Simulation summary

When the vacancy (VGe) in germanium-I (at the measured lattice, charge -2, spin 1, about C3v symmetry, nucleus: Ge with 4 Ge at 2.45 to 2.51 Å, 2.51 Å from the atom with the most spin, mean of 6 alike) is calculated with PBEsol on HSE06 geometries (remark: the ground state is unsure; probably depends on the cell's size; sensitive to the k-mesh; rough, as it's sensitive to the k-mesh; the isotropic part lacks core polarization), the isotropic ⁷³Ge hyperfine constant is -6.14 MHz and the ⁷³Ge anisotropic hf coupling A_aniso (A∥ = A_iso + 2A_aniso) is -1.16 MHz. We ran r2SCAN on HSE06 geometries on the vacancy–vacancy complex (VGe–VSi) in zinc-blende SiGe (F-43m, no. 216) (an ordered alloy, charge -2, spin 1, about Cs symmetry, nucleus: Ge with 4 Si at 2.40 to 2.43 Å, 4.06 Å from the atom with the most spin, mean of 2 alike) (remark: the isotropic part lacks core polarization) and found that its isotropic ⁷³Ge hyperfine constant is -6.57 MHz and its ⁷³Ge anisotropic hf coupling A_aniso (A∥ = A_iso + 2A_aniso) is -0.93 MHz. When F on O's site next to a vacancy of Ge in rutile GeO2 (P42/mnm) (charge -2, spin 1/2, about Cs symmetry, nucleus: Ge with 6 O at 1.74 to 1.97 Å, 1.91 Å from the atom with the most spin) is calculated with DD-PBE0 on HSE06 geometries (remark: the isotropic part lacks core polarization), the isotropic ⁷³Ge hyperfine constant is 10.2 MHz and the ⁷³Ge anisotropic hf coupling A_aniso (A∥ = A_iso + 2A_aniso) is 0.34 MHz. We ran hybrid DFT (HSE06) on the germanium–germanium complex (GeSi–GeSi) in low quartz (silicon dioxide) (charge -1, spin 1/2, about C1 symmetry, nucleus: Ge with 4 O at 1.79 to 1.92 Å, part of the defect and with the most spin) (remark: this charge is never the stable one; the isotropic part lacks core polarization) and found that its isotropic ⁷³Ge hyperfine constant is -626 MHz and its ⁷³Ge anisotropic hf coupling A_aniso (A∥ = A_iso + 2A_aniso) is -11.7 MHz.